First-principles data

We ran r2SCAN+D3(BJ) on orthorhombic CuGeO3 (Pmma) and found that its largest Cu–ligand distance in the first coordination shell is 1.937 Å.